Computed values

Crystal & Space group & Method & Tellurium 5p band centre (filled states only, Fermi level at zero) [eV] \\
\hline
La8PtAs3Te4 & R-3m & r2SCAN+rVV10 & -3.53 \\